beta-gallia, V_{Ga}-F_{O} pair, charge -2, on the Ga site with 4 O at 1.84 to 1.87 Å, the Ga site with 4 O at 1.84 to 1.87 Å, the Ga site with 4 O at 1.84 to 1.87 Å and the O site with 3 Ga at 1.84 to 1.94 Å | r2SCAN (remark: such values missed their lab check, which had only other elements) | initial-state Ga 2p binding-energy shift from the perfect crystal (one atom 0.9 Å from the defect's centre) -0.85 eV | initial-state Ga 2p binding-energy shift from the perfect crystal (one atom 2.5 Å from the defect's centre) -1.16 eV | initial-state Ga 2p binding-energy shift from the perfect crystal (one atom 5.4 Å from the defect's centre) -0.18 eV | initial-state Ga 2p binding-energy shift from the perfect crystal (one atom 5.5 Å from the defect's centre) -0.20 eV
wurtzite gallium mononitride (P63mc, no. 186), O_{N}-F_{N} pair, charge +1 | r2SCAN (remark: such values missed their lab check, which had only other elements) | initial-state Ga 2p binding-energy shift from the perfect crystal (one atom 0.8 Å from the defect's centre) 0.64 eV | initial-state Ga 2p binding-energy shift from the perfect crystal (one atom 1.9 Å from the defect's centre) 0.47 eV | initial-state Ga 2p binding-energy shift from the perfect crystal (mean over 2 atoms 2.9 Å from the defect's centre) 0.68 eV | initial-state Ga 2p binding-energy shift from the perfect crystal (mean over 2 atoms 3.2 Å from the defect's centre) 0.86 eV | initial-state Ga 2p binding-energy shift from the perfect crystal (one atom 3.8 Å from the defect's centre) 0.54 eV | initial-state Ga 2p binding-energy shift from the perfect crystal (one atom 4.4 Å from the defect's centre) 0.37 eV